Computed values

Task: estimate the HSE06 on r²SCAN geometries result for a Zn atom (neighbours O at 1.94, 2.00 and 2.03 Å; nearest metal Zn at 2.74 Å; 2.17 Å from the defect) at an O vacancy holding one H (charge 0; as H on metal; the missing O was bonded to 3 In and 1 Zn; nearest metals In at 1.8 Å, Zn at 2.2 Å, In at 2.5 Å, In at 2.7 Å and In at 2.8 Å) in amorphous InGaZnO4 of low density (5.53 g/cm³) (remark: a learned potential made the glass; it may ionize in a larger cell; this form is never the stable one in HSE06).
Answer: N_s↑ − N_s↓ in the atom's PAW sphere 0.056 electrons, atomic p spin population (PAW sphere) 0.053 electrons and d-orbital spin population in the atom's PAW sphere 0.012 electrons

Q: What does r²SCAN ΔSCF on r²SCAN+rVV10 geometries give for a Si atom (in C3H7Cl2Si; bonded to C and 2 Cl, and to O of the surface) of the adsorbed product of the step O-H* + Si(nPr)Cl3 → O-Si(nPr)Cl2* + HCl on α-cristobalite SiO2 (101) with silanol number α_OH = 4.9 nm⁻² (single silanols) (0.61 nm⁻² coverage) (remark: not checked against measurements; the product may have lower forms)?
A: The core-level Si 2p3/2 binding-energy shift (relative to Si bonded to C and 3 Cl in gaseous Si(nPr)Cl3) is -0.40 eV, the initial-state part of the Si 2p3/2 shift (relative to Si bonded to C and 3 Cl in gaseous Si(nPr)Cl3) is 0.06 eV and the final-state (screening) part of the Si 2p3/2 shift (relative to Si bonded to C and 3 Cl in gaseous Si(nPr)Cl3) is -0.46 eV.